Calculated properties

| crystal | system | functional | remark | Bader charge of Hf (ground state) [e] | Bader charge of Hf (with the core hole, counting its charge) [e] |
|---|---|---|---|---|---|
| hydroxyl-covered m-HfO2(-111) with terminal OH at 2.3/nm², bridging OH at 2.3/nm² and H2O at 2.3/nm² | surface Hf atom (bonded to 6 O, and to N of the adsorbate; 1.9 Å below the adsorbate-free surface's top heavy atom) beside the adsorbed product of the step O-H* + Zr(NMe2)4 → O-Zr(NMe2)3* + HNMe2, coverage 0.76 per nm² | r2SCAN on r2SCAN+rVV10 geometries | the product may have lower forms | 2.63 | 2.74 |